Simulation summary

According to r2SCAN ΔSCF on r2SCAN+rVV10 geometries, a surface Hf atom (bonded to 4 O and 2 F, and to F of the adsorbate; 0.9 Å below the adsorbate-free surface's top heavy atom) beside intact adsorbed SiF4 on fluorine-terminated m-HfO$_2$(001) with a bridging F density of 7.6 nm⁻² (θ = 0.95 nm⁻²) (remark: its lab check passed, but had no case like this; one of several forms of this termination; the surface is metastable, as it has a lower form; its calibration, in a metal, may not carry over; at best metastable, as a reacted form is lower; less sure for a transition metal in a compound) has a Hf 4f7/2 BE (vs. E$_{vac}$ of the adsorbate-free surface, one-point calibration to experiment) of 22.96 eV.